{"formula": "hexagonal Zr12MnNiTe4", "sg": "P-62m, hexagonal", "xc": "PET-OMat-S (machine-learned potential)", "formation energy [eV/atom]": -0.54}
{"formula": "monoclinic Hf2ZrS2Se4", "sg": "Cm, monoclinic", "xc": "PET-MAD-S 1.6 (machine-learned potential)", "remark": "doubtful: it includes the strain energy of another functional's geometry", "formation energy [eV/atom]": -1.63}
{"formula": "tetragonal Al2Au", "sg": "I4/mcm, tetragonal", "case": "neutral Al-on-Au antisite defect, 24-atom cell", "xc": "PBEsol", "density of states within about 0.4 eV of the Fermi level [states/eV per atom]": 0.311}
{"formula": "orthorhombic In2Al2As2PSb", "sg": "Amm2, orthorhombic", "xc": "r²SCAN", "highest zone-centre vibration of the computed cell [cm⁻¹]": 358.6, "energy of mixing from In2Al2P3Sb and In2Al2As3Sb in the Amm2 structure [meV/atom]": 6.373}
{"formula": "monoclinic Y2AlSi2", "sg": "C2/m, monoclinic", "case": "Zn atom occupying a Si lattice site, 1 in 14", "xc": "r2SCAN+SOC", "density of states within about 0.4 eV of the Fermi level [states/eV per atom]": 0.448}
{"formula": "Ga4Al2N5P", "sg": "P3m1", "case": "neutral Al vacancy (next to 1 N), 36-atom cell, from the pure elements", "xc": "PBE", "remark": "doubtful: it includes the strain energy of another functional's geometry", "formation energy [eV]": -0.01}
{"formula": "MgCd4Se5", "sg": "Cm", "case": "neutral Se vacancy (site 3 of 5), 30-atom cell", "xc": "HSE06@PBE", "theoretical widest gap near the Fermi level [eV]": 1.672, "theoretical gap between filled and empty levels [eV]": 1.672}
{"formula": "Fe2AsCl", "case": "nanosheet", "xc": "WC", "density of states within about 0.4 eV of the Fermi level [states/eV per atom]": 0.477, "spin polarisation near the Fermi level [%]": 26.30, "largest spin moment on one atom [μB]": 2.359}